Calculated properties

1. freestanding (010)-oriented ZrO2 thin film 5 cation layers thick, cut from the ferroelectric orthorhombic Pca2_1 phase, polar axis c, bare: r2SCAN+rVV10 (remark: not checked against measurements; it may have no barrier to the lower form; only metastable) mean bond length in cation layer 1 (counted from the face with the higher vacuum level) 2.087 Å, mean bond length in cation layer 2 (counted from the face with the higher vacuum level) 2.121 Å, mean bond length in cation layer 3 (counted from the face with the higher vacuum level) 2.130 Å, mean bond length in cation layer 4 (counted from the face with the higher vacuum level) 2.138 Å, mean bond length in cation layer 5 (counted from the face with the higher vacuum level) 2.072 Å
2. vacuum-separated HfO2 (-101) slab containing 8 cation layers and constructed from the monoclinic structure (space group P21/c), at -3% biaxial strain, bare: r2SCAN+rVV10 (remark: not checked against measurements) mean bond length in cation layer 1 (counted from the surface, mean of both faces) 2.066 Å, mean bond length in cation layer 2 (counted from the surface, mean of both faces) 2.113 Å, mean bond length in cation layer 3 (counted from the surface, mean of both faces) 2.113 Å, mean bond length in cation layer 4 (counted from the surface, mean of both faces) 2.110 Å